Simulation summary

α-cristobalite SiO2(101) with 4.9 NH2 per 100 Å², etch step (*O)3Si(OH) + H2O(g) + H2O(g) → (*O)2Si(OH)2 + *OH + H2O(g) (H2O breaking the Si-O back bond, with a second H2O as the proton's relay), 1.63 nm² surface cell by r2SCAN+rVV10 (remark: the surface is metastable, as it has a lower form) => vibrational zero-point correction to ΔE‡ with respect to the pre-reaction adsorption complex -0.09 eV, change in zero-point energy from the separated reactants to the transition state 0.12 eV, zero-point vibrational energy (ZPVE) correction to the coadsorption energy of the two unreacted molecules 0.21 eV, vibrational zero-point energy of the separated products relative to that of the separated reactants 0.10 eV
germanium (100) surface in the 2×1 reconstruction with one hydrogen atom at each end of every dimer, etch step (*Ge)2(*GeH)GeBr + HF(g) → (*Ge)2GeBrF + *GeH2 (HF breaking the Ge-Ge dimer bond), 1.28 nm² surface cell by r2SCAN+rVV10 => vibrational zero-point correction to ΔE‡ with respect to the pre-reaction adsorption complex -0.08 eV, change in zero-point energy from the separated reactants to the transition state -0.03 eV, ΔZPE_ads (before reaction) 0.06 eV, ZPE correction to the reaction energy (separated reactants → product) 0.01 eV